DFT results

WC predicts that MnPd [P4/mmm] (remark: doubtful: the run may have ended in a false, metastable or unconverged electronic or spin state) has a density of states within about 0.4 eV of the Fermi level of 0.544 states/eV per atom and a largest spin moment on one atom of 3.621 μB. When MnPd (CuAuI type, P4/mmm) is measured, the ordered moment is 4.4 μB (for Mn, 298 K, neutron diffraction).